Calculated properties

compound	system	method	remark	result
Br-loss channel forming CH2F⁻ in DEA to gaseous CH2FBr	-	CCSD(T)//ωB97X-D3(BJ)	not checked against measurements	thermochemical threshold at 0 K 2.71 eV
La-substituted polar orthorhombic Hf0.75Zr0.25O2 with La on 6.25% of cation sites and 1.56% of the O sites vacant to compensate it	stress-free, one quasi-random Hf23Zr7La2O63 cell	LDA	-	average clamped static dielectric constant 22.7; clamped static relative permittivity along a (long axis) 20.3; static dielectric tensor component ε22 at constant strain 24.3; static dielectric tensor component ε33 at fixed strain, with 3 along the polar axis c 23.6
initially bare NiAl(110), after adsorbing 1.1 Cl per nm²	reaction HCl(g) → Cl(surface) + 1/2 H2(g), 0.92 nm² cell	r2SCAN+rVV10	this method missed its lab check	cumulative average reaction energy up to this coverage, starting from zero -1.14 eV
a-SiCN:H with 21 at.% H (modeled as Si46N32C26H28)	reaction Si-N + H2O → Si-OH + H-N of one molecule with one Si-N bond, at one 1.79 Å bond picked as typical, with the attacked Si bonded to 3 N and 1 C, and the leaving N to 3 Si at angles of 116° and 120° to the bond	PBE0-D3(BJ) on r2SCAN+rVV10 geometries	the glass is a bond-switching model; this glass's gap and easiest reactions may be those of defects	computed Eg (Γ point, unreacted cell without the molecule) 4.64 eV; computed reactant-state energy gap of the cell at the Gamma point (molecule alongside) 4.64 eV